Calculated properties

formula  symmetry  method  remark  enthalpy of mixing ΔH_mix from the P-3m1 end members Ba3Sc2ZrO9 and Ba3Sc2ZrS9 [meV/atom]
ZrSc2Ba3S5O4  P1  HSE06  doubtful: the cell and its end members may not have kept one structure  -193.0